First-principles data

| crystal | space group | system | theory | result |
|---|---|---|---|---|
| LiGaSi2O6 | C2/c | (110) surface, ending in O over GaO, from the bulk band edges | HSE06 | ionization potential 9.29 eV |
| Dy₂Be₂GeO₇(101) | P-42₁m | Dy-terminated, with O beneath | r2SCAN | γ_surf 1.70 J/m² |
| cubic CsK₂Sb | - | V(Sb) | r2SCAN+rVV10 with HSE06 band edges | trap level E_t − E_v (2+/+) 0.55 eV; trap depth E_c − E_t (2+/+) 1.22 eV; trap level E_t − E_v (+/0) 1.76 eV; donor ionization energy (+/0) 0.01 eV |
| Bi2Ge2S5 | P-3m1 | (0001) surface, ending in S over Bi, from the bulk band edges | r2SCAN+rVV10 | electron affinity χ 5.03 eV |